Simulation summary

Formula & System & Method & Remark & Valence band maximum below the vacuum level [eV] \\
\hline
Ge2O3 & neutral Ge vacancy (V_{Ge}) (3-fold site) in a sheet, 30 atoms per supercell & GAM & doubtful & 6.20 \\